r2SCAN on HSE06 geometries run on gallium phosphide GaP, Pt(Ga) center, charge +1, spin 1, about Cs symmetry, nucleus: P with 4 Ga at 2.36 Å, 5.95 Å from the atom with the most spin, mean of 2 alike (remark: the ground state is unsure) finished: net spin on the atom (in its Voronoi cell) = 0.029 electrons